Crystal	Symmetry	Case	Functional	Remark	Result
w-aluminium nitride	-	complex of Mg replacing Al and Ca replacing Al, charge 0, spin 1, about Cs symmetry, nucleus: N with 3 Al at 1.92 to 1.94 Å and 1 Ca at 2.22 Å, with the most spin	PBEsol on HSE06 geometries	the ground state is unsure	isotropic ¹⁴N hyperfine coupling a 7.53 MHz; axial ¹⁴N hyperfine coupling b (A∥ = a + 2b) 12.8 MHz; quadrupole coupling eQVzz/h of ¹⁴N 3.28 MHz; net spin on the atom (in its Voronoi cell) 0.547 electrons
α-gallium(III) nitride	-	complex of F at an interstitial site and Sn replacing Ga, charge +1, spin 1/2, about C1 symmetry, nucleus: N with 4 Ga at 1.93 to 1.96 Å, 2.74 Å from the atom with the most spin	r2SCAN on HSE06 geometries	in a test radical the isotropic part was over 25% off the all-electron value	isotropic ¹⁴N hyperfine coupling a 15.8 MHz; axial ¹⁴N hyperfine coupling b (A∥ = a + 2b) 4.74 MHz
BN	F-43m	O on N's site next to interstitial H, charge +1, spin 1/2, about C3v symmetry, nucleus: N with 4 B at 1.54 to 1.57 Å, 4.54 Å from the atom with the most spin, mean of 3 alike	DD-PBE0 on HSE06 geometries	this charge is never the stable one	isotropic ¹⁴N hyperfine coupling a 3.52 MHz; axial ¹⁴N hyperfine coupling b (A∥ = a + 2b) 0.49 MHz; quadrupole coupling eQVzz/h of ¹⁴N -0.18 MHz; net spin on the atom (in its Voronoi cell) 0.008 electrons